W3MoS8 (#25), neutral W vacancy (site 2 of 3), 24-atom host supercell, chemical potentials taken from the elemental phases by LDA (remark: doubtful: it includes the strain energy of another functional's geometry) => E_f 6.68 eV
Ge3SiO8 (#5), neutral Ge vacancy (site 2 of 2), 24-atom host supercell, chemical potentials taken from the elemental phases by MACE-MPA-0 (machine-learned potential) => E_f 9.07 eV
spinel Mg2GeO4, neutral Mg vacancy, 28-atom host supercell, chemical potentials taken from the elemental phases by MACE-MPA-0 (machine-learned potential) => E_f 7.89 eV
Zr3Si3N8 (#146), neutral Zr vacancy, 28-atom host supercell, chemical potentials taken from the elemental phases by PET-OMat-S (machine-learned potential) => E_f 10.57 eV
W2MoS4Se2 (#156), neutral Se vacancy (site 1 of 2), 36-atom host supercell, chemical potentials taken from the elemental phases by LDA (remark: doubtful: it includes the strain energy of another functional's geometry) => E_f 2.88 eV
Y2Sc2InN5 (#12), neutral N vacancy (next to 1 In, 3 Sc and 2 Y), 30-atom host supercell, chemical potentials taken from the elemental phases by GGA-PBE => E_f 2.71 eV
α-CdIn2Se4, neutral In-on-Cd antisite defect, 28-atom host supercell, chemical potentials taken from the elemental phases by PET-MAD-S 1.6 (machine-learned potential) => E_f 0.01 eV
Ge5C (#156), neutral He interstitial, C-rich environment, 24 atoms per supercell by GGA-PBEsol => E_f 0.81 eV
HgZn7S6Te2 (#156), neutral Zn vacancy (site 1 of 7), 48-atom host supercell, chemical potentials taken from the elemental phases by GGA-PBE (remark: doubtful: it includes the strain energy of another functional's geometry) => E_f 1.46 eV
NbSiC2 (P3m1), neutral Nb vacancy (site 2 of 2), 32-atom cell, from the pure elements by SCAN (remark: doubtful: it includes the strain energy of another functional's geometry) => E_f 3.85 eV
MgGa3 (#194), neutral Mg-on-Ga antisite defect, Mg-rich environment, 24 atoms per supercell by LDA (remark: doubtful: it includes the strain energy of another functional's geometry) => E_f -0.38 eV
BaPbO3 (Imma), neutral O vacancy (5-fold site), 30-atom cell, from the pure elements by PBE+D3(BJ) (remark: doubtful: it includes the strain energy of another functional's geometry) => E_f 2.03 eV